{"formula": "WCo₄NiSi₉", "sg": "R3m", "case": "V_Si⁰ (site 5 of 9), 45-atom cell", "xc": "PBEsol", "density of states within about 0.4 eV of the Fermi level [states/eV per atom]": 0.322}